Calculated properties

Bi (Im-3m), gap: HSE06
functional: an index that was given by hand
remark: with an index that was given by hand
reticle-induced offset in best focus between two pitches: 7.7 nm
absorber thickness for OD = 3 at λ = 193 nm: 51 nm
dense L/S contrast of the mask: 93.7 %
refractive index n of the film at 193 nm: 1.60
k (film, λ = 193 nm): 2.12

Sn$_{3}$Ir$_{2}$Rh (Amm2)
functional: r2SCAN meta-GGA
ρ: 11.83 g cm⁻³
energy relative to competing phases: 8 meV/atom
E$_{coh}$: 5.24 eV per atom
total DOS at the Fermi energy: 0.20 per eV per atom

elemental tantalum (Ta) (P6/mmm)
functional: r2SCAN meta-GGA
calculated band gap: 0.00 eV
measured: Ta (Im-3m): band gap 0 eV (a metal, no gap)

rock-salt magnesium selenide (Fm$\bar{3}$m), temperature: 300, grain: 20
functional: Boltzmann equation in r2SCAN
r2SCAN BTE lattice thermal conductivity at 300 K, averaged over x, y and z: 10.80 W/m·K
smallest principal value of the lattice thermal conductivity tensor at 300 K from the Boltzmann transport equation with r²SCAN: 10.80 W/m·K
max/min LTC anisotropy at 300 K (DFT-r2SCAN + BTE): 1.00
mean relative phonon linewidth at 300 K (BTE, r2SCAN): 3.20 %
ratio of coherence conductivity κ$_{c}$ to total lattice thermal conductivity κ$_{L}$ at 300 K (BTE with the r2SCAN functional): 1.00 %
r²SCAN κ$_{l}$,avg at T = 300 K and grain size d = 20 nm: 3.5 W/m·K

antimonic sulfide (Sb$_{2}$S$_{5}$) (P2$_{1}$/c)
functional: r2SCAN meta-GGA
high-frequency dielectric constant ε$_{∞}$ (r2SCAN): 8.53

Cu3AgP8 (P21), temperature: 300
functional: Boltzmann equation in the hybrid HSE06
HSE06 lattice thermal conductivity κ$_{lat}$ at 300 K, averaged over x, y and z: 1.09 W/m·K
lowest directional lattice thermal conductivity at 300 K from the Boltzmann transport equation with HSE06: 0.68 W/m·K
ratio of κ$_{L}$ along the most conductive direction to that along the least conductive at 300 K (Boltzmann transport, HSE06): 2.18
mode-averaged phonon linewidth normalized by frequency at 300 K with the HSE06 hybrid functional: 3.1 %
HSE06 BTE fraction of phonon thermal conductivity arising from intermode tunneling at 300 K: 18.75 %

Zn2Ni11O13 (Immm)
functional: r2SCAN+U
shear modulus G: 102 GPa
Young's modulus: 263 GPa

CaNaCsI$_{3}$Br (Pmc2$_{1}$)
functional: DD-RSH-CAM with spin-orbit coupling
calculated DD-RSH-CAM minimum direct gap minus fundamental gap: 0.00 eV

AlNiSi (F$\bar{4}$3m)
functional: PBEsol with the coupling to phonons
Sommerfeld coefficient: 3.23 mJ/(mol K²)

NaSiB$_{3}$ (R$\bar{3}$m)
functional: DD-r2SCANH
calculated band gap: 3.57 eV

antifluorite Rh$_{2}$As
functional: r2SCAN meta-GGA
ρ: 10.09 g cm⁻³
energy relative to competing phases: -117 meV/atom
total DOS at the Fermi energy: 0.34 per eV per atom

YAsO$_{3}$ (P2$_{1}$/c)
functional: HSE06 hybrid DFT
calculated smallest direct band-gap energy E$_{g}$,dir: 5.11 eV
calculated fundamental gap including spin–orbit effects: 4.83 eV

InNbRb$_{4}$P$_{4}$ (I222), temperature: 900, bands: hse06, carriers: holes, doping: 19
functional: strained cells' levels (r2SCAN, without spin-orbit coupling)
hole deformation potential: 1.3 eV

Ag2ZnSiO4 (C2221)
functional: HSE06 hybrid DFT
calculated smallest direct band-gap energy E$_{g}$,dir: 2.51 eV

CH$_{2}$B$_{3}$N$_{3}$ (Pmm2)
functional: a fit to the RPA's screening (on r2SCAN's bands)
range-separation parameter: 1.40 Å⁻¹

Ru$_{3}$Sr$_{2}$O$_{8}$ (C2/m)
functional: HSE06 hybrid DFT
calculated band gap: 1.90 eV

ordered Sn$_{0.5}$Ge$_{0.5}$Te (Cc)
functional: r2SCAN meta-GGA
shear modulus G: 19 GPa
Young's modulus: 48 GPa

chalcopyrite copper aluminum selenide
functional: HSE06 hybrid DFT
calculated band gap: 2.33 eV
measured: band gap 2.67 eV (direct)

zirconium monoboride (ZrB) (R$\bar{3}$m)
functional: r2SCAN meta-GGA
magnetic moment: 0.00 μB/atom

As<sub>4</sub>Ga<sub>2</sub>GeHg (I-4)
functional: HSE06 hybrid DFT
atomic volume: 24.1 Å^3/atom

Al$_{2}$Ga$_{2}$Au$_{3}$CuTe$_{8}$ (P2/m)
functional: r2SCAN meta-GGA
magnetic moment: 0.00 μB/atom

Mn$_{2}$Co$_{2}$BaO$_{8}$ (C2/m)
functional: r2SCAN+U
atomic volume: 13.4 Å^3/atom

AgSe (R-3m)
functional: r2SCAN+D4
formation energy from the elements: 0.01 eV per atom

Cd3MnO4 (Pm-3m)
functional: r2SCAN+U
largest atomic magnetic moment: 4.38 μB
net magnetization: 0.00 T
energy change from FM to the most stable non-FM ordering: -17 meV per magnetic atom